We ran r2SCAN meta-GGA on tetragonal LuNi<sub>2</sub>Ge<sub>2</sub> (I4/mmm, tetragonal) and found that its lutetium electric field gradient (V<sub>zz</sub>) is -3.23 ×10²¹ V/m², its quadrupole asymmetry parameter for lutetium is 0.00, its Lu NQCC (absolute value) is 273 MHz, its highest Lu NQR frequency is 58.5 MHz, its nickel electric field gradient (V<sub>zz</sub>) is 0.79 ×10²¹ V/m² and its quadrupole asymmetry parameter for nickel is 0.00.
When tetragonal Ba<sub>2</sub>Au<sub>3</sub>Al<sub>4</sub>Ge (P-4m2, tetragonal) is calculated with r2SCAN meta-GGA, the barium electric field gradient (V<sub>zz</sub>) is -4.20 ×10²¹ V/m², the quadrupole asymmetry parameter for barium is 0.92, the Ba NQCC (absolute value) is 24.0 MHz, the highest Ba NQR frequency is 13.6 MHz, the germanium electric field gradient (V<sub>zz</sub>) is -12.1 ×10²¹ V/m² and the quadrupole asymmetry parameter for germanium is 0.00.
We ran r2SCAN meta-GGA on tetragonal AgTaF<sub>6</sub> (P4<sub>2</sub>/mcm, tetragonal) and found that its silver electric field gradient (V<sub>zz</sub>) is 1.60 ×10²¹ V/m², its quadrupole asymmetry parameter for silver is 0.00, its tantalum electric field gradient (V<sub>zz</sub>) is 4.00 ×10²¹ V/m², its quadrupole asymmetry parameter for tantalum is 0.29, its Ta NQCC (absolute value) is 306 MHz and its highest Ta NQR frequency is 65.1 MHz.
When Li2LaCeS4 (P2/m) is calculated with r2SCAN meta-GGA, the lanthanum electric field gradient (V<sub>zz</sub>) is 4.27 ×10²¹ V/m², the quadrupole asymmetry parameter for lanthanum is 0.08, the La NQCC (absolute value) is 21.3 MHz and the highest La NQR frequency is 4.55 MHz.
When Ti2NbNi2Zn2 (R-3m) is calculated with r2SCAN meta-GGA, the titanium electric field gradient (V<sub>zz</sub>) is 5.09 ×10²¹ V/m², the quadrupole asymmetry parameter for titanium is 0.00, the Ti NQCC (absolute value) is 30.4 MHz, the highest Ti NQR frequency is 6.51 MHz, the niobium electric field gradient (V<sub>zz</sub>) is -6.40 ×10²¹ V/m² and the quadrupole asymmetry parameter for niobium is 0.00.
When orthorhombic Fe<sub>2</sub>Co<sub>3</sub>Al (Cmmm, orthorhombic) is calculated with r2SCAN meta-GGA, the iron electric field gradient (V<sub>zz</sub>) is -0.67 ×10²¹ V/m², the quadrupole asymmetry parameter for iron is 0.90, the aluminum electric field gradient (V<sub>zz</sub>) is -0.56 ×10²¹ V/m², the quadrupole asymmetry parameter for aluminum is 0.55, the Al NQCC (absolute value) is 1.97 MHz and the highest Al NQR frequency is 0.562 MHz.
When tetragonal La<sub>2</sub>CoGa<sub>4</sub>Sn<sub>2</sub> (I4/mmm, tetragonal) is calculated with r2SCAN meta-GGA, the lanthanum electric field gradient (V<sub>zz</sub>) is -1.68 ×10²¹ V/m², the quadrupole asymmetry parameter for lanthanum is 0.08, the La NQCC (absolute value) is 8.39 MHz, the highest La NQR frequency is 1.80 MHz, the cobalt electric field gradient (V<sub>zz</sub>) is 0.59 ×10²¹ V/m² and the quadrupole asymmetry parameter for cobalt is 0.12.
When hexagonal TiMnC (P-62m, hexagonal) is calculated with r2SCAN meta-GGA, the titanium electric field gradient (V<sub>zz</sub>) is 0.97 ×10²¹ V/m², the quadrupole asymmetry parameter for titanium is 1, the Ti NQCC (absolute value) is 5.80 MHz, the highest Ti NQR frequency is 1.11 MHz, the manganese electric field gradient (V<sub>zz</sub>) is 4.89 ×10²¹ V/m² and the quadrupole asymmetry parameter for manganese is 0.15.
We ran r2SCAN+rVV10 on MnSbO2At (P21/m) and found that its manganese electric field gradient (V<sub>zz</sub>) is 3.15 ×10²¹ V/m², its quadrupole asymmetry parameter for manganese is 0.40, its Mn NQCC (absolute value) is 25.1 MHz, its highest Mn NQR frequency is 7.32 MHz, its antimony electric field gradient (V<sub>zz</sub>) is -25.8 ×10²¹ V/m² and its quadrupole asymmetry parameter for antimony is 0.53.
We ran r2SCAN+rVV10 on tetragonal C<sub>5</sub>H<sub>4</sub>CuO<sub>4</sub> (P4<sub>1</sub>2<sub>1</sub>2, tetragonal) and found that its copper electric field gradient (V<sub>zz</sub>) is -7.51 ×10²¹ V/m², its quadrupole asymmetry parameter for copper is 0.11, its Cu NQCC (absolute value) is 40.0 MHz and its highest Cu NQR frequency is 20.0 MHz.
When orthorhombic NbMnGa (Imma, orthorhombic) is calculated with r2SCAN meta-GGA, the niobium electric field gradient (V<sub>zz</sub>) is -1.11 ×10²¹ V/m², the quadrupole asymmetry parameter for niobium is 0.66, the Nb NQCC (absolute value) is 8.57 MHz, the highest Nb NQR frequency is 1.38 MHz, the manganese electric field gradient (V<sub>zz</sub>) is 1.55 ×10²¹ V/m² and the quadrupole asymmetry parameter for manganese is 0.07.
We ran r2SCAN+U on Ca3Mg2Fe(CO3)6 (P-1) and found that its magnesium electric field gradient (V<sub>zz</sub>) is -0.166 ×10²¹ V/m², its quadrupole asymmetry parameter for magnesium is 0.43, its Mg NQCC (absolute value) is 0.798 MHz, its highest Mg NQR frequency is 0.232 MHz, its iron electric field gradient (V<sub>zz</sub>) is 19.0 ×10²¹ V/m² and its quadrupole asymmetry parameter for iron is 0.15.